Calculated properties

Q: What does HSEsol give for the (010) surface of Ca3Ni2Ga3 in C2/m (4.1 Å film)?
A: The vacuum work function is 2.5 eV.

Task: estimate the PET-MAD-S 1.6 (machine-learned potential) result for SnCuBa(010) in No. 12 (film 4.4 angstroms in thickness).
Answer: specific surface energy 0.8 J m-2

Q: What does r²SCANh give for neutral Ti_Hf in TiHfSe4 in No. 74 (24-atom host supercell)?
A: The computed largest energy gap near the Fermi level is 0.213 eV and the computed E_gap (HOMO-LUMO) is 0.213 eV.

Q: What does r2SCAN give for Rb8Pt2AsP3 in Cm?
A: The electronic density of states near the Fermi level (within about 0.4 eV) is 0.704 states/eV per atom and the mixing energy relative to Rb4PtAs2 and Rb4PtP2 in the R-3m structure is -0.167 meV/atom.

Q: What does HSEsol give for GaRuNi3Y4 in No. 8 (remark: doubtful: it includes the strain energy of another functional's geometry)?
A: The mixing energy relative to Y4Ni4Ga and Y4Ru4Ga in the C2/m structure is -20.11 meV/atom.

Q: What does PBEsol give for Cd2Ag4SiGeS8 in No. 6?
A: The electron effective mass m* is 0.15 m₀.

Task: estimate the HSE06 result for B_C (site 4 of 4) in VTa7C8 in No. 2 (1 out of 16).
Answer: ΔE_sub -0.1 eV

Task: estimate the r²SCAN+SOC result for neutral V_Ca in Ir2ZrCa in No. 123 (32-atom host supercell).
Answer: electronic density of states near the Fermi level (within about 0.4 eV) 0.372 states/eV per atom

Q: What does PBEsol give for In_Nb (3-fold site) in Nb4Ba5O15 in No. 164 (1 out of 4)?
A: The total magnetic moment per cell is 2 Bohr magnetons and the maximum atom-resolved spin moment is 0.606 Bohr magnetons.

Q: What does LDA give for Ni2ZrMg(010) in No. 38 (film 10.1 angstroms in thickness) (remark: doubtful: it includes the strain energy of another functional's geometry)?
A: The specific surface energy is 1.9 J m-2.

Q: What does BEEF-vdW give for Au2Sr4N(100) in No. 139 (film 12.6 angstroms in thickness) (remark: doubtful: it includes the strain energy of another functional's geometry)?
A: The specific surface energy is 0.4 J m-2.

Task: estimate the r2SCAN result for Pt6MnTi5(001) in No. 71 (film 5.9 angstroms in thickness) (remark: doubtful).
Answer: vacuum work function 4.4 eV

Task: estimate the PBEsol result for Ag substituting for W in hP12-WB2 in P63/mmc (1 in 16).
Answer: ΔE_sub 3.7 eV

Q: What does PBEsol give for Fe4ScSi2(001) in No. 136 (film 9.3 angstroms in thickness)?
A: The electronic density of states near the Fermi level (within about 0.2 eV) is 0.920 states/eV per atom, the spin polarization around the Fermi energy is -7.72 % and the maximum atom-resolved spin moment is 2.056 Bohr magnetons.

Task: estimate the r2SCAN result for AgAu2Y3CdMg2 in No. 38.
Answer: bulk modulus B 76 GPa

Q: What does HISS+SOC give for scheelite LuLiF4(101) (film 9.2 angstroms in thickness)?
A: The electron affinity is 1.2 eV.

Task: estimate the r2SCAN result for RuNi3Ge2 in Pmc21.
Answer: volume per atom 12 Å³/atom

Task: estimate the PBEsol result for In_Al in AlAuTa2 in No. 123 (1 out of 8).
Answer: electronic density of states near the Fermi level (within about 0.4 eV) 0.578 states/eV per atom

Task: estimate the PBEsol+DMFT result for neutral v_S (site 3 of 3) in VMoS3Te in No. 187 (36-atom host supercell).
Answer: largest local d moment surviving at long times in the paramagnet 0.821 Bohr magnetons and maximum short-time (τ = 0) d-shell moment 1.940 Bohr magnetons

Task: estimate the rev-vdW-DF2 result for scheelite-type MoCaO4(001) in No. 88 (film 5.7 angstroms in thickness).
Answer: electron affinity 3.9 eV

Task: estimate the AM05 result for Ba_Cs in CaCsHF2 in No. 123 (1 out of 8) (remark: doubtful: it includes the strain energy of another functional's geometry).
Answer: ΔE_sub 1.2 eV

Q: What does PBEsol give for AlCu5AgPt(11-20) in No. 160 (film 6.2 angstroms in thickness)?
A: The vacuum work function is 4.8 eV.

Task: estimate the WC result for ScSeS(001) in No. 12 (film 10.1 angstroms in thickness).
Answer: electron affinity 4.2 eV

Q: What does r2SCAN give for Cu2NiPt in No. 99 (remark: doubtful)?
A: The bulk modulus B is 192 GPa.

Task: estimate the r²SCANh result for Mg_Cu (site 1 of 2) in SnNiCu2O4 in No. 10 (1 out of 8) (remark: doubtful: the moment doesn't fit the electron count, so bands are partly filled on this k-mesh).
Answer: computed largest energy gap near the Fermi level 1.189 eV, computed E_gap (HOMO-LUMO) 0.000 eV, total magnetic moment per cell 8 Bohr magnetons and maximum atom-resolved spin moment 1.720 Bohr magnetons

Measurements on MnB2 (P6/mmm) find an ordered moment of 2.6 μB (for Mn, 77 K).
Task: estimate the LDA result for MnB2 in No. 191 (remark: not the ground state).
Answer: electronic density of states near the Fermi level (within about 0.4 eV) 0.413 states/eV per atom, spin polarization around the Fermi energy -5.40 % and maximum atom-resolved spin moment 1.601 Bohr magnetons

Q: What does r2SCAN give for a (001) film of Zr3Sn (about 10 Å thick)?
A: The vacuum work function is 4.1 eV.

Task: estimate the optB88-vdW result for Mo5Ti2Ta in No. 131 (remark: doubtful: it includes the strain energy of another functional's geometry).
Answer: E_f -0.1 eV/atom

Q: What does PBEsol give for CoSb2-type RhP2?
A: The E_f is -0.7 eV/atom.

Q: What does PBEsol give for Sn4CuAuCo2(10-10) in No. 164 (film 7.0 angstroms in thickness)?
A: The specific surface energy is 1.1 J m-2.

Q: What does PBEsol give for Cr2Ti2C3 in No. 12?
A: The electronic density of states near the Fermi level (within about 0.2 eV) is 0.660 states/eV per atom, the Hill shear modulus is 135.2 GPa, the Young's modulus (Voigt–Reuss–Hill average) is 337.6 GPa, the ν_VRH is 0.249, the aggregate compressional wave velocity V_P is 8.576 km s⁻¹ and the v_t (polycrystal) is 4.959 km s⁻¹.

Task: estimate the WC result for C_B in Pt3B in No. 182 (1 out of 6) (remark: doubtful: it includes the strain energy of another functional's geometry).
Answer: ΔE_sub 2.2 eV